DFT results

formula, symmetry, case, method, remark, result
Co, Fm-3m, "Sc substituting for Co, 1 in 27", PBEsol, doubtful, total spin magnetic moment of the cell 39.78 Bohr magnetons
monoclinic palladium(II) sulfate, #15, "vanadium dopant on a S site, substituted fraction x = 1/8", MS1, -, total spin magnetic moment of the cell 0.999 Bohr magnetons; maximum local spin moment 0.183 Bohr magnetons
orthorhombic tantala, #65, "Er_{Ta}, substituted fraction x = 1/12", PBEsol, doubtful, total spin magnetic moment of the cell 4.535 Bohr magnetons; maximum local spin moment 3.115 Bohr magnetons
modified spinel zinc silicate, -, "As_{Si}, substituted fraction x = 1/4", r2SCAN, -, total spin magnetic moment of the cell 1 Bohr magnetons; maximum local spin moment 0.218 Bohr magnetons
trigonal SrHfV2O8, #164, "neutral vanadium interstitial, 36-site supercell", MS-B86bl, -, total spin magnetic moment of the cell 5.001 Bohr magnetons; maximum local spin moment 1.982 Bohr magnetons
trigonal ScAl5N6, #156, "Si_{Al} (site 1 of 5), substituted fraction x = 1/20", r2SCAN+D3(BJ), -, total spin magnetic moment of the cell 1 Bohr magnetons; maximum local spin moment 0.080 Bohr magnetons
cubic Fr2PtCl6, #225, "S_{Cl}, substituted fraction x = 1/24", PBEsol, doubtful: the cell isn't fully relaxed, total spin magnetic moment of the cell 1 Bohr magnetons; maximum local spin moment 0.462 Bohr magnetons
Ti2Fe2Rh2GaAl, P-4m2, "neutral Ti-on-Fe antisite, 32-atom cell", r2SCAN, "doubtful: the moment doesn't fit the electron count, so bands are partly filled on this k-mesh", total spin magnetic moment of the cell 2.222 Bohr magnetons; maximum local spin moment 1.234 Bohr magnetons
M-type LuTaO4, C2/c, "Re substituting for Lu, 25% Re", PBEsol, -, total spin magnetic moment of the cell 2 Bohr magnetons
trigonal ordered AlP0.5As0.5, #156, "neutral As_{i}, 64-site supercell", r2SCAN, doubtful, total spin magnetic moment of the cell 0.111 Bohr magnetons; maximum local spin moment 0.020 Bohr magnetons
tetragonal Rb3AlF6, #87, "neutral V_{Rb} (8-fold site), 30-site supercell", r2SCAN, -, total spin magnetic moment of the cell 1.002 Bohr magnetons; maximum local spin moment 0.093 Bohr magnetons
Na2CdSnBr6, R3, "neutral Br interstitial, 30-atom cell", LAK, -, total spin magnetic moment of the cell 1 Bohr magnetons; maximum local spin moment 0.321 Bohr magnetons
In3Ga2As4Sb, R3m, "Zn substituting for Ga (site 2 of 2), 1 in 8", PBEsol, "doubtful: the moment doesn't fit the electron count, so bands are partly filled on this k-mesh", total spin magnetic moment of the cell 0.585 Bohr magnetons; maximum local spin moment 0.064 Bohr magnetons
delafossite LaCuO2, -, "Nb_{La}, substituted fraction x = 1/8", HSE06, "doubtful: the moment doesn't fit the electron count, so bands are partly filled on this k-mesh", total spin magnetic moment of the cell 1 Bohr magnetons; maximum local spin moment 0.607 Bohr magnetons
MgAl2O4, Cmcm, "C substituting for O (next to 3 Al), 1 in 24", TPSS, -, total spin magnetic moment of the cell 2 Bohr magnetons; maximum local spin moment 0.758 Bohr magnetons
delafossite cuprous aluminate, #166, "Bi_{Cu}, substituted fraction x = 1/13", WC, -, total spin magnetic moment of the cell 1.999 Bohr magnetons; maximum local spin moment 0.491 Bohr magnetons